First-principles data

Task: estimate the DFT (r2SCAN) result for cobalt diffusing by the vacancy mechanism in orthorhombic TiSi2 (space group Cmcm) (Ti-site substitution plus Ti vacancy, a < c < b cell convention).
Answer: Bader charge on Co in the most stable configuration -2.08 e, Co magnetic moment in the lowest-energy configuration 0 Bohr magnetons, relaxation volume in the lowest-energy state 3.7 Å³ and closest Co-Si contact in the lowest-energy structure 2.11 Å

Task: estimate the r2SCAN on r2SCAN+rVV10 geometries result for a surface Co atom (bonded to H and 9 Co, and to Si of the adsorbate; 0.1 Å above the adsorbate-free surface's top heavy atom; one of 3 alike) beside the adsorbed product of the step SiH3* → SiH2* + H* (earlier: SiH4 dissociates at its bond to H) on bare Co(0001) slab (adsorbed at an areal density of 1.19/nm²) (remark: the product may have lower forms).
Answer: ground-state Bader charge of Co -0.10 e, atoms-in-molecules (AIM) charge on Co with the core vacancy present and its charge counted -0.16 e, local spin moment m_s(Co) in the ground state 1.48 Bohr magnetons and local spin moment of Co in the presence of the core hole 0.21 Bohr magnetons